DFT results

film of Rh(111) on tungsten carbide-structured TaN(10−10) by r²SCAN+rVV10 -> equilibrium interfacial distance d0 2.02 Å
H as an interstitial at the interface of SiO2 on 4H-SiC(0001), 1.74×10¹⁴ per cm² by HSE (remark: includes band bending; an idealized interface; this method failed its lab check) -> upward shift of the SiO2 band edges relative to those of SiC caused by the dopant -0.18 eV
a-Mg0.5Sr0.5O0.61N0.26 in contact with GaN by dielectric-dependent PBE0 (remark: a learned potential made the glass) -> calculated Eg of the dielectric 2.494 eV
hexagonal ZnS(10-10) [4H polytype]/tetragonal AlInP2(100) [zincblende (110)] stack by r²SCAN+rVV10 with HSE06 band edges -> Ev(ZnS) - Ev(AlInP2) -0.44 eV, Ec(ZnS) - Ec(AlInP2) 0.82 eV
InP(110)/HfRu interface by r²SCAN with HSE06 band edges (remark: this method failed its lab check) -> electron Schottky barrier 0.37 eV, hole Schottky barrier 0.96 eV
Si(001)/α-FeSi2 interface, with Ba segregation by r²SCAN -> specific interfacial energy 0.72 J/m²
Fm-3m BaF2(111) on P4/nmm WO3(001) by r²SCAN+rVV10 with HSE06 band edges -> Ev(BaF2) - Ev(WO3) -0.29 eV, Ec(BaF2) - Ec(WO3) 6.88 eV
tetragonal AlGaAs2(100) [zincblende (110)]/tetragonal Si3Ge(112) [diamond structure (110)] stack, fit 2 by HSE (remark: not checked against measurements) -> Ev(AlGaAs2) - Ev(Si3Ge) -0.47 eV, Ec(AlGaAs2) - Ec(Si3Ge) 0.46 eV